At the r²SCAN level, SrPbZr3O8 (space group Cm) shows a shear modulus (Hill average) of 42.17 GPa, a Young's modulus (Hill average) of 111.3 GPa, an energy of mixing from Sr2Zr3O8 and Pb2Zr3O8 in the C2/m structure of -0.005 meV/atom, a Poisson's ratio (Hill average) of 0.320, a longitudinal speed of sound in a polycrystal of 5.289 km/s and a transverse speed of sound in a polycrystal of 2.723 km/s.
At the TM level, tetragonal ruthenium zinc oxide (Ru$_2$ZnO$_6$) (space group P4$_2$/mnm) (remark: doubtful: it includes the strain energy of another functional's geometry) shows a formation energy of -1.05 eV per atom.
At the rev-vdW-DF2 level, a 2D sheet of monoclinic AuPS$_2$ (space group Pm) (2-layer) (remark: doubtful) shows an electron affinity of 4.30 eV.
According to GGA-PBEsol, orthorhombic zinc gallium tin antimonide (ZnGaSnSb$_3$) (space group Imm2) has a density of states within about 0.2 eV of the Fermi level of 0.052 states/eV per atom.
At the AM05 level, a neutral vacancy on the Br sublattice (site 2 of 2) in monoclinic K$_4$HClBr$_2$ (space group P2/m) (calculated in a cell of 32 atoms) shows a net spin moment of the cell of 1 μB and a largest spin moment on one atom of 0.129 μB.
At the GGA-PBEsol level, the (001) surface of CoNi (space group C2/m) (11.3 Å film) shows a net magnetic moment of 1.18 μB per atom.
At the HSE level, a neutral vacancy on the Se sublattice in a sheet of ordered NiSe$_{0.5}$S$_{1.5}$ (calculated in a cell of 36 atoms) shows a height between the outermost atoms of 2.734 Å, a mean outward shift of the defect site's first shell of neighbours of 0.015 Å and a largest shift of a host atom of 0.082 Å.
At the vdW-DF-C09 level, a neutral Cd antisite on the Sn site in trigonal lead cadmium tin sulfide (PbCdSnS$_3$) (space group P3m1) (supercell size: 24 atoms, reference: pure elements) (remark: doubtful: it includes the strain energy of another functional's geometry) shows a formation energy of 0.03 eV.
At the r²SCAN+rVV10 level, Hf-site Cd (14-fold site) in orthorhombic hafnium aluminum nitride (Hf$_3$AlN) (space group Cmcm) (1 of 18 replaced) shows a substitution energy of 2.74 eV.
At the PBEsol+DMFT level, tetragonal magnesium vanadium rhodium boride (Mg$_2$VRh$_5$B$_2$) (space group P4/mbm) shows a largest lasting moment of a d shell in the paramagnet of 0.510 μB and a largest instantaneous moment of a d shell of 1.868 μB.
At the SOGGA level, a neutral Ba vacancy (site 2 of 2) in Ba6PtS5 (space group C2/m) (36-atom cell, from the pure elements) (remark: doubtful: it includes the strain energy of another functional's geometry) shows a formation energy of 7.33 eV.
At the r²SCAN level, the (110) surface of Ta3Ru2Al (space group P4/mmm) (6.3 Å film) shows a surface energy of 2.30 J/m².
At the LDA level, the (010) surface of V11Cr (space group Cmmm) (12.5 Å film) shows a density of states within about 0.2 eV of the Fermi level of 1.613 states/eV per atom.
At the PET-OMat-S+D3(BJ) (machine-learned potential) level, monoclinic MgGeN$_2$ (space group P2$_1$/c) (remark: without LO-TO splitting) shows a highest zone-center phonon frequency of 798 cm⁻¹.
At the HSE level, a neutral vacancy on the Ta sublattice (site 1 of 2) in tetragonal ordered Ta$_{2.5}$Nb$_{0.5}$Rh (space group P$\bar{4}$m2) (supercell size: 32 atoms, reference: pure elements) (remark: doubtful: it includes the strain energy of another functional's geometry) shows a formation energy of 3.85 eV.
According to HSE, In-site Sn (site 2 of 2) in trigonal yttrium indium nitride (Y$_9$In$_3$N$_2$) (space group P$\bar{3}$m1) (1 of 6 replaced) has a substitution energy of -0.27 eV.
At the vdW-DF-cx level, L21 TiMn$_2$Al (remark: doubtful) shows a density of states within about 0.4 eV of the Fermi level of 0.758 states/eV per atom, a spin polarisation near the Fermi level of -73.30 % and a largest spin moment on one atom of 1.727 μB.
At the HSE level, neutral O in an interstitial position in orthorhombic barium gallium silicide (BaGa$_2$Si$_2$) (space group Cmcm) (calculated in a cell of 30 atoms) shows a density of states within about 0.4 eV of the Fermi level of 0.109 states/eV per atom.
At the GGA-PBEsol level, Fe-site Mo in monoclinic Mn-Fe-Pt-Ni compound MnFe$_2$Pt$_2$Ni$_5$ (space group C2/m) (1 of 6 replaced) shows a lattice constant a of 8.045 Å, a lattice constant b of 3.639 Å, a lattice constant c of 8.130 Å, a mean distance from the doped site to its 12 nearest neighbours of 2.563 Å and a change in volume per atom of 0.201 %.
According to HSE, orthorhombic ordered PdAl$_{0.875}$Ga$_{0.125}$ (space group Cmmm) (middle dopant–dopant configuration) (remark: doubtful: it includes the strain energy of another functional's geometry) has an interaction energy of the pair (negative for attraction) of 0.000 eV.
According to GGA-PBEsol, Mo substituting for W in WMn4Ru (space group F-43m) (1 in 4) (remark: doubtful: the average over energy may be far from the value at the Fermi level itself, and can even change the other way) has a density of states within about 0.4 eV of the Fermi level of 1.279 states/eV per atom.
At the GGA-PBEsol level, Ti-site Nb (site 1 of 8) in monoclinic Ti-Ta compound Ti$_2$Ta (space group P2$_1$/m) (1 of 32 replaced) shows a density of states within about 0.4 eV of the Fermi level of 1.480 states/eV per atom.
At the r²SCAN level, Mg2NbRh4In (space group P4/mmm) shows a density of states within about 0.4 eV of the Fermi level of 0.306 states/eV per atom.
According to r²SCAN, P substituting for S in Li4SSe (space group P4/mmm) (1 in 4) has a substitution energy of 3.49 eV.